Calculated properties

isolated slab with 6 metal-atom layers built from bulk ferroelectric Pca21 HfO$_2$ in the (111) orientation, c as the polar axis, (1×2) cell, adsorbates: 2 OH⁻ (positive face) and 2 H⁺ (negative face), defects per 90 Å² cell: 2 La_Hf and 1 V_O, dopant site: outermost cation layer at the positive polar face by r2SCAN+rVV10 (remark: not checked against measurements) => mean doping-induced bond-vector change in cation layer 1 from the positive polar face 0.41 Å, mean doping-induced bond-vector change in cation layer 2 from the positive polar face 0.08 Å, mean doping-induced bond-vector change in cation layer 3 from the positive polar face 0.02 Å, mean doping-induced bond-vector change in cation layer 4 from the positive polar face 0.00 Å, mean doping-induced bond-vector change in cation layer 5 from the positive polar face 0.00 Å, mean doping-induced bond-vector change in cation layer 6 from the positive polar face 0.00 Å
unsupported 6-cation-layer HfO$_2$ (001) slab cleaved from the antipolar Pbca phase, indexed on a 10.0 × 5.2 × 5.0 Å cell, bare, doped with 1 Al for Hf and 1 interstitial H per 52 Å² cell, dopants in the middle layers by r2SCAN+rVV10 (remark: not checked against measurements) => mean change on doping in the bond vectors of cation layer 1, counted from the surface, mean of both faces 0.12 Å, mean change on doping in the bond vectors of cation layer 2, counted from the surface, mean of both faces 0.08 Å, mean change on doping in the bond vectors of cation layer 3, counted from the surface, mean of both faces 0.10 Å